* transition state of the gas-phase abstraction Ru(PhEt)(chd) + F → Ru(cyclo[CH2CHCHCHCHCH])(PhEt) + HF, doublet path; PhEt: ethylbenzene, chd: 1,3-cyclohexadiene: ωB97X-D3(BJ) breaking C–H bond length 1.22 Å, MBO(C–H) for the breaking bond 0.66, distance between the F and H atoms of the bond being made 1.42 Å, MBO(F···H) for the bond being formed 0.26
* transition state of the gas-phase oxidative addition Ir(hfac)(CO) + CH4 → IrH(hfac)(CH3)(CO), singlet path, step 2 of 2; hfac: hexafluoroacetylacetonate: ωB97X-D3(BJ) r_C–H (bond cleaved in the reaction) 1.43 Å, Mayer bond order (MBO) of the C–H bond cleaved during the reaction 0.37, d(Ir–C) for the bond formed by the reaction 2.16 Å, Mayer bond order of the new Ir–C bond made by the reaction 0.68, d(Ir–H) for the bond formed by the reaction 1.59 Å, Mayer bond order of the new Ir–H bond made by the reaction 0.65
* gas-phase abstraction pathway from Ti(CH3)Cl3 + NH2 to Ti(CH2)Cl3 + NH3: ωB97X-D3(BJ) d(C-H) for the reacting bond of reactant 1 1.10 Å, Mayer bond order (MBO) of the reactive C–H bond in the first reactant 0.91, Hirshfeld partial charge on the Ti atom of the first reactant 0.45 e, Hirshfeld partial charge on the C atom of the first reactant -0.24 e
* the reactant complex of the gas-phase abstraction Nb(CH3O)5 + NH2 → Nb(CH3O)4(HCHO) + NH3, doublet: ωB97X-D3(BJ) r_C–H (bond cleaved in the reaction) 1.11 Å, Mayer bond order (MBO) of the C–H bond cleaved during the reaction 0.97, d(N–H) for the bond formed by the reaction 3.00 Å, Mayer bond order of the new N–H bond made by the reaction 0.00
* the transition state of the gas-phase abstraction Ta(CH3O)5 + CH3 → Ta(CH3O)4(HCHO) + CH4, doublet path: ωB97X-D3(BJ) breaking C–H bond length 1.30 Å, MBO(C–H) for the breaking bond 0.59, distance between the C and H atoms of the bond being made 1.42 Å, MBO(C···H) for the bond being formed 0.47
* gas-phase [Ni(tmeda)Cl2] + OH ⟶ [Ni(CH3N(CH2)CH2CH2N(CH3)CH3)Cl2] + H2O, tmeda: tetramethylethylenediamine: ωB97X-D3(BJ) d(C-H) for the reacting bond of reactant 1 1.10 Å, Mayer bond order (MBO) of the reactive C–H bond in the first reactant 0.94, Hirshfeld partial charge on the Ni atom of the first reactant 0.28 e, q(C) at the reaction center of reactant 1 (Hirshfeld) -0.06 e